DFT results

Formula & Symmetry & Case & expt. & Functional & Remark & Result \\
\hline
HfPdIn2 & P4/mmm & Ga substituting for In, 1 in 16 & - & PBEsol & - & density of states within about 0.4 eV of the Fermi level 0.414 states/eV per atom \\
HfCoP & Pnma, #62 & neutral point defect Va(P), 24-atom cell, from the pure elements & - & r2SCAN & - & formation energy 4.55 eV \\
ReOCl4 & I4, #79 & point defect N(O), 1 in 5 & - & rVV10 & doubtful: the moment doesn't fit the electron count, so bands are partly filled on this k-mesh & net spin moment of the cell 3.825 μB; largest spin moment on one atom 0.378 μB \\
CdZnO2 & P3m1, #156 & point defect In(Cd) (site 2 of 3), 11.1% In & - & r2SCAN & - & lattice constant a 3.394 Å; lattice constant c 16.89 Å; mean distance from the doped site to its 4 nearest neighbours 2.065 Å; change in volume per atom -0.188 % \\
Sr3PdCu & P21/m, #11 & (100)-oriented surface, 14.1 Å film & - & r2SCAN & - & mean distance to the nearest neighbour 2.907 Å; distance between the film's outermost nuclei 12.48 Å; shortest distance between two atoms 2.553 Å \\
Ge4C & R-3m, #166 & - & - & r2SCAN & - & volume 18.4 Å³/atom \\
Sc5AlN6 & Pmmm, #47 & - & - & r2SCAN & - & calculated widest gap near the Fermi level 0.544 eV; calculated gap between filled and empty levels 0.544 eV \\
Mg2AgAlS4 & I-42m, #121 & point defect Fe(Mg), 1 in 16 & - & r2SCAN+rVV10 & - & net spin moment of the cell 4 μB; largest spin moment on one atom 3.415 μB \\
Ag8In2Sn & C2/m, #12 & (100)-oriented surface, 14.3 Å film & - & HSE06 & - & calculated band gap 0.00 eV \\
SrS2O6 & - & point defect Cl(S) in a sheet, 12.5% Cl & - & WC & - & net spin moment of the cell 1 μB; largest spin moment on one atom 0.222 μB \\
Cd5STe4 & Cm, #8 & neutral point defect Te(Cd) (site 3 of 5), 30-atom cell & - & r2SCAN+D4 & - & calculated widest gap near the Fermi level 0.907 eV; calculated gap between filled and empty levels 0.907 eV \\
TiNb & P4/nmm, #129 & (100)-oriented surface, 13.0 Å film & - & r2SCAN & - & work function 3.43 eV \\
ZnCd3Ge2Pb2As8 & C2, #5 & - & - & HSE06 & - & density of states within about 0.4 eV of the Fermi level 0.107 states/eV per atom \\
In4GaTe3Se2 & R3m, #160 & - & - & PBEsol & - & shear modulus (Hill average) 18.43 GPa; Young's modulus (Hill average) 49.28 GPa; elastic constant C11 76.43 GPa; elastic constant C12 36.65 GPa; elastic constant C13 40.30 GPa; elastic constant C33 67.15 GPa \\
Rh6Al2B & Fm-3m, #225 & point defect Sn(Al), 1 in 8 & - & HSE06 & doubtful & substitution energy 0.47 eV \\
Bi2O2BrI & - & neutral point defect I(Br) in a sheet, 24-atom cell & - & SOGGA & doubtful & ionization energy 6.30 eV \\
SnS & Cmc21, #36 & freestanding sheet, 3 layers & SnS (Pnma): ionisation energy 4.71 eV (single crystal, 300 K, XPS) & HISS & - & ionization energy 5.15 eV \\
Ga3AlAs2Sb2 & P1, #1 & point defect Ge(Ga) (site 2 of 3), 1 in 12 & - & r2SCAN & - & lattice constant a 4.197 Å; lattice constant b 7.270 Å; lattice constant c 7.280 Å; mean distance from the doped site to its 4 nearest neighbours 2.591 Å; change in volume per atom 0.779 % \\
monoclinic Ba2BiTaO6 & - & point defect Ni(Bi), 1 in 4 & - & optPBE-vdW & doubtful: it includes the strain energy of another functional's geometry & substitution energy 2.07 eV \\
beta-OsP4 & P-1, #2 & (001)-oriented surface, 11.7 Å film & - & r2SCAN & - & ionization energy 5.20 eV \\
Ga3AlN2As2 & Pm, #6 & neutral point defect As(N) (next to 1 Al and 3 Ga), 32-atom cell & - & HISS & - & density of states within about 0.4 eV of the Fermi level 0.039 states/eV per atom \\
In2Ga3As3Sb2 & I-4m2, #119 & neutral point defect Ga(In), 30-atom cell & - & r2SCAN0 & - & calculated widest gap near the Fermi level 1.021 eV; calculated gap between filled and empty levels 1.021 eV \\
Y5Co2Pt & Fmmm & Fe substituting for Co, 1 in 8 & - & optB88-vdW & - & density of states within about 0.4 eV of the Fermi level 0.926 states/eV per atom \\
FeCo2Ni & R3m, #160 & (11-20)-oriented surface, 3.7 Å film & - & BLYP & - & calculated band gap 0.00 eV \\